Simulation summary

compound; symmetry; theory; result
LaBi3Fe4O12; Pm; r2SCAN meta-GGA; computed smallest direct gap 1.66 eV
Suzuki-type Li6VCl8; -; r2SCAN meta-GGA; "maximum spin polarization of the current over all directions 0.0 %; max. AM spin splitting 0.00 eV; mean altermagnetic band splitting 0.000 eV"
LiMnFe4O8; C2/m; r2SCAN+U; atomic volume 10 Å³ per atom
LiScZr2O6; Pmn21; r2SCAN meta-GGA; atomic volume 12 Å³ per atom